Computed values

(101) face of alpha-cristobalite SiO2 carrying 4.9 hydroxyls per square nanometre as single silanols, C atom (in C7H15N2, which has no bond to the surface; bonded to 3 H and N; one of 2 alike) of reacted N,N'-dimethyl-2,4-pentanediimine (enamine) (turned into C7H15N2 (with H from the slab, with no bond to the surface)), surface coverage 0.61 nm⁻²
functional: HSE06 ΔSCF on r2SCAN+rVV10 geometries
remark: its lab check passed, but had no case like this; other products may be lower
C 1s XPS binding energy referred to the vacuum level of the surface before adsorption and calibrated to a single measured peak: 291.78 eV